* gallium mononitride, nitrogen interstitial (N_i), charge 0, spin 1/2, about Cs symmetry, nucleus: Ga with 4 N at 1.89 to 1.94 Å, 2.63 Å from the atom with the most spin, mean of 2 alike: HSE06 hybrid DFT nuclear quadrupole coupling constant (NQCC) of gallium-69 24.0 MHz, EFG asymmetry parameter η 0.35, local spin population from Voronoi analysis 0.031 electrons, net s-electron spin within the atom's projector augmented-wave sphere 0.011 electrons, p-projected spin magnetization within the atom's PAW sphere 0.029 electrons, d-orbital spin population in the atom's PAW sphere 0.009 electrons